Computed values

Within LAK on r2SCAN geometries, an O atom (bonded to 1 Ga and 3 Zn; 2.62 Å from the defect) at an O vacancy holding one H (charge -1; as H on metal; the missing O was bonded to 1 In, 1 Ga and 2 Zn; nearest metals Ga at 1.7 Å, Zn at 2.0 Å, Zn at 2.4 Å, In at 3.1 Å and Ga at 3.2 Å) in amorphous-phase InGaZnO₄ (remark: such values missed their lab check; a learned potential made the glass; it may ionize in a larger cell; metals trap two of the electrons, and in HSE06 such forms are almost never as stable as charge +1; the sign means little, as η is near 1) is found to have an oxygen-17 quadrupolar coupling C_Q of -1.59 MHz.